Task: estimate the DFT (r2SCAN) result for eta-UO3 (100) (7.8 Å thick film).
Answer: ionization energy 7.6 eV

Q: What does DFT (r2SCAN) give for Mg2C3 (100) (space group Pnnm, orthorhombic) (15.8 Å thick film)?
A: The ionization energy is 4.9 eV.

Q: What does DFT (PBEsol) give for the (110) surface of BeCd2O3 (space group Cmc21) (10.0 Å film)?
A: The ionization energy is 5.5 eV.

Task: estimate the HISS result for O substituting for F (O(F)) (site 6 of 6) in a sheet of V2CuF12 (doped with 2.08% oxygen) (remark: doubtful).
Answer: ionization energy 10.9 eV

Task: estimate the hybrid DFT (HSE06) result for the (010) surface of In5NP2As2 (space group Cm) (8.2 Å film).
Answer: ionization energy 5.5 eV

Task: estimate the r²SCAN+D3(BJ) result for the (11-20) surface of BaIrSbO6 (space group P312) (8.0 Å film).
Answer: ionization energy 5.5 eV

Q: What does DFT (r2SCAN) give for BiK3O4 (010) (space group P-1, triclinic) (12.3 Å thick film)?
A: The ionization energy is 5.2 eV.

Q: What does LAK give for an atomically thin sheet of Ge2O3?
A: The ionization energy is 6.3 eV.

Task: estimate the HSEsol result for SnSr2 (001) (space group Pnma, orthorhombic) (5.0 Å thick film).
Answer: ionization energy 2.0 eV

Task: estimate the DFT (PBEsol) result for PdBaCl4 (010) (space group Pbcn, orthorhombic) (18.6 Å thick film).
Answer: ionization energy 5.6 eV

Q: What does hybrid DFT (HSE06) give for Ag3BrI2 (100) (space group Imm2, orthorhombic) (11.3 Å thick film)?
A: The ionization energy is 6.6 eV.

Q: What does DFT (PBEsol) give for In5PAs2Sb2 (100) (space group I-4m2, tetragonal) (6.6 Å thick film)?
A: The ionization energy is 4.6 eV.

Task: estimate the DFT (r2SCAN) result for CrNbTe5 (010) (space group P21/m, monoclinic) (7.6 Å thick film).
Answer: ionization energy 5.2 eV

Task: estimate the PBEsol+D3(BJ) result for the (11-20) surface of rhombohedral KO3I (space group R3m) (9.2 Å film).
Answer: ionization energy 6.1 eV

Task: estimate the HISS+SOC result for SnK2RbSb3 (010) (space group Cm, monoclinic) (8.6 Å thick film).
Answer: ionization energy 3.6 eV

Task: estimate the mBEEF result for Bi2Se3 (100) (space group P21/m, monoclinic) (14.4 Å thick film).
Answer: ionization energy 6.0 eV

Task: estimate the optPBE-vdW result for the (010) surface of BaAu2GeTe4 (space group I222) (4.0 Å film).
Answer: ionization energy 5.3 eV

Task: estimate the SOGGA result for the (110) surface of NiTaO4 (space group I41md) (7.0 Å film).
Answer: ionization energy 7.1 eV

Q: What does DFT (PBEsol) give for scheelite-type TcKO4 (001) (12.6 Å thick film)?
A: The ionization energy is 7.6 eV.

Task: estimate the DFT (PBEsol) result for a (110) surface slab of CdSiSb2 (thickness t ≈ 9 Å (ordered-cell indices), As substitution at the outermost Sb sites).
Answer: ionization energy 4.9 eV

Task: estimate the DFT (r2SCAN) result for Ag2RbCl3 (100) (space group Immm, orthorhombic) (8.5 Å thick film).
Answer: ionization energy 5.4 eV

Q: What does DFT (r2SCAN) give for BiTeS (001) (space group C2/m, monoclinic) (5.6 Å thick film)?
A: The ionization energy is 4.5 eV.

Task: estimate the rVV10 result for an atomically thin sheet of Sn2S3Te (space group C2/m, monoclinic) (2L).
Answer: ionization energy 6.0 eV

Task: estimate the r²SCAN+D3(BJ) result for PtRbO6I (11-20) (space group P312, trigonal) (7.8 Å thick film).
Answer: ionization energy 6.3 eV